Crystal & Case & Functional & Remark & Transition-state energy relative to the gas-phase reactant [eV] \\
\hline
the reaction N2H4* → 2 NH2* on Mo(110) precovered with 2.3 (Cp) per nm² & 1.75 nm² cell & optB88-vdW//rev-vdW-DF2 & the same calculation in rev-vdW-DF2 missed its lab check on clean surfaces' barriers; any barrier to entering the layer is left out & -1.10 \\